NiCuAl₃ (space group P3m1), point defect Pd_Ni (site 3 of 3), 1 in 9 / GGA-PBE / density of states within about 0.4 eV of the Fermi level 0.211 states/eV per atom
LiSn₂As₂ (space group C2/m) / GGA-PBE / density of states within about 0.4 eV of the Fermi level 0.301 states/eV per atom / highest zone-centre vibration of the computed cell 232.9 cm⁻¹
WTiSi₂ (space group P-6m2), point defect Hf_W, 1 in 9 / optB88-vdW / density of states within about 0.4 eV of the Fermi level 0.551 states/eV per atom
hexagonal Ta₅Si₃ (space group P6₃/mcm), point defect Sc_Ta (8-fold site), 1 in 20 / GGA-PBEsol / density of states within about 0.4 eV of the Fermi level 0.663 states/eV per atom
Ge₃Si₂C (space group Cm) / PBEsol+D3(BJ) / density of states within about 0.4 eV of the Fermi level 0.102 states/eV per atom
Mg5Hg3 (space group P63/mcm), Ga substituting for Hg, 1 in 12 / GGA-PBE (remark: doubtful) / density of states within about 0.4 eV of the Fermi level 0.308 states/eV per atom
silver subfluoride (Ag₂F) (space group P-3m1), point defect V_Ag (q = 0), 27-atom cell / PBEsol+D3(BJ) / density of states within about 0.4 eV of the Fermi level 0.117 states/eV per atom
Zr₄Ti₄N₅ (space group P-4m2), point defect C_N (next to 2 Ti and 4 Zr), 20% C / GGA-PBEsol / density of states within about 0.4 eV of the Fermi level 0.567 states/eV per atom